At the r2SCAN meta-GGA level, a F interstitial (F_i) in tetragonal PTO (remark: the guest may have taken a host atom's site; this charge state isn't settled) shows a distance from the F atom to its nearest neighbour, Ti (charge +3) of 1.92 Å.